Simulation summary

CdTe by LDA => aggregate compressional wave velocity V$_P$ 3.341 km s⁻¹, aggregate shear-wave velocity V$_S$ 1.609 km s⁻¹, Debye temperature from elastic constants 168.6 K [experiment: longitudinal speed of sound = 3.08 km/s, transverse speed of sound = 1.7 km/s (zincblende, 300 K), Debye temperature = 160.8 K (from elastic constants, limit T to 0 K)]
ordered Hf$_{0.25}$Zr$_{0.75}$N in Pm$\bar{3}$m by PBEsol => aggregate compressional wave velocity V$_P$ 7.380 km s⁻¹, aggregate shear-wave velocity V$_S$ 4.234 km s⁻¹, Debye temperature from elastic constants 617.1 K
gray tin (Sn) by GFN1-xTB (tight binding) => aggregate compressional wave velocity V$_P$ 3.794 km s⁻¹, aggregate shear-wave velocity V$_S$ 1.757 km s⁻¹, Debye temperature from elastic constants 181.1 K [experiment: Debye temperature = 210 K (gray, calorimetric, low-temperature limit); Sn (I41/amd): transverse speed of sound = 1.7 km/s (isotropic); Sn (white, I41/amd): longitudinal speed of sound = 3.3 km/s (298 K)]
Sr$_2$ZrSnO$_6$ in Fm$\bar{3}$m by rigid-ion Morse (force field) => aggregate compressional wave velocity V$_P$ 7.144 km s⁻¹, aggregate shear-wave velocity V$_S$ 4.064 km s⁻¹, Debye temperature from elastic constants 559.1 K